{"compound": "amorphous InGaZnO4 generated with a cooling rate of 3 K/ps", "system": "O atom (bonded to 1 In and 2 Ga at 1.82 to 2.23 Å), defect-free, quenched sample 4", "method": "LAK on r2SCAN geometries", "remark": "such values missed their lab check; a learned potential made the glass", "¹⁷O NMR quadrupolar coupling parameter C_Q [MHz]": 5.04}
{"compound": "In-Zn-O in the amorphous phase (In:Zn at. ratio 1:1)", "system": "O atom (bonded to 4 Zn; 3.94 Å from the defect) at an O vacancy (charge 0; the missing O was bonded to 1 In and 3 Zn; nearest metals In at 1.5 Å, Zn at 1.7 Å, Zn at 2.4 Å, Zn at 2.4 Å and In at 3.4 Å)", "method": "HSE06 on r2SCAN geometries", "remark": "such values missed their lab check; a learned potential made the glass", "¹⁷O NMR quadrupolar coupling parameter C_Q [MHz]": 2.20}
{"compound": "amorphous Ga2O3", "system": "O atom (bonded to 3 Ga; 3.91 Å from the defect) at an O vacancy (charge +2; the missing O was bonded to 4 Ga; nearest metals Ga at 2.1 Å, Ga at 2.2 Å, Ga at 2.3 Å, Ga at 2.4 Å and Ga at 3.3 Å)", "method": "r²SCAN", "remark": "such values missed their lab check; a learned potential made the glass", "¹⁷O NMR quadrupolar coupling parameter C_Q [MHz]": 5.84, "asymmetry parameter of the nuclear quadrupole interaction": 0.12}
{"compound": "In-Ga-O in the amorphous phase (In:Ga at. ratio 3:1)", "system": "O atom (bonded to 2 In and 1 Ga; to 3 In and 1 Ga without the defect; 3.62 Å from the defect) at interstitial H (charge -1; as H on metal; nearest metals In at 1.8 Å, In at 2.1 Å, In at 3.1 Å, In at 3.5 Å and In at 3.7 Å)", "method": "LAK on r2SCAN geometries", "remark": "such values missed their lab check; a learned potential made the glass; usually not the lowest form at this charge", "¹⁷O NMR quadrupolar coupling parameter C_Q [MHz]": 4.21}
{"compound": "amorphous multicomponent oxide with In, Ga and Zn cations in a mole ratio of 3:1:2", "system": "O atom (bonded to 3 In and 1 Zn; 3.62 Å from the defect) at an O vacancy (charge 0; the missing O was bonded to 2 In and 1 Ga; nearest metals Ga at 1.5 Å, In at 1.8 Å, In at 2.5 Å, Ga at 3.4 Å and Zn at 3.5 Å)", "method": "r²SCAN", "remark": "such values missed their lab check; a learned potential made the glass", "¹⁷O NMR quadrupolar coupling parameter C_Q [MHz]": -2.09, "asymmetry parameter of the nuclear quadrupole interaction": 0.26}
{"compound": "amorphous multicomponent oxide with In, Ga and Zn cations in a mole ratio of 2:3:1", "system": "O atom (bonded to 2 In and 1 Ga; 3.00 Å from the defect) at interstitial H (charge +1; as a hydroxyl; nearest metals Ga at 2.4 Å, Zn at 2.8 Å, In at 2.8 Å, In at 3.4 Å and In at 3.5 Å)", "method": "LAK on r2SCAN geometries", "remark": "such values missed their lab check; a learned potential made the glass", "¹⁷O NMR quadrupolar coupling parameter C_Q [MHz]": -3.72}
{"compound": "amorphous multicomponent oxide with In, Ga and Zn cations in a mole ratio of 2:1:1", "system": "O atom (bonded to 3 In and 1 Zn at 1.89 to 2.19 Å), defect-free, quenched sample 7", "method": "r²SCAN", "remark": "such values missed their lab check; a learned potential made the glass", "¹⁷O NMR quadrupolar coupling parameter C_Q [MHz]": 1.55, "asymmetry parameter of the nuclear quadrupole interaction": 0.41}
{"compound": "amorphous Ga-Zn oxide (Ga:Zn = 2:1)", "system": "O atom (bonded to 1 Ga and 3 Zn at 1.80 to 2.11 Å), defect-free, quenched sample 2", "method": "HSE06 on r2SCAN geometries", "remark": "such values missed their lab check; a learned potential made the glass", "¹⁷O NMR quadrupolar coupling parameter C_Q [MHz]": -5.21}
{"compound": "amorphous multicomponent oxide with In, Ga and Zn cations in a mole ratio of 1:3:2", "system": "O atom (bonded to 2 Ga and 2 Zn; 2.48 Å from the defect) (the higher in coupling of 2 such) at an O vacancy holding two H (charge 0; as two H on metals; the missing O was bonded to 1 Ga and 3 Zn; nearest metals Ga at 1.8 Å, Zn at 2.0 Å, Zn at 2.2 Å, Zn at 2.2 Å and Ga at 3.0 Å)", "method": "r²SCAN", "remark": "such values missed their lab check; a learned potential made the glass; the sign means little, as η is near 1", "¹⁷O NMR quadrupolar coupling parameter C_Q [MHz]": 2.84, "asymmetry parameter of the nuclear quadrupole interaction": 0.97}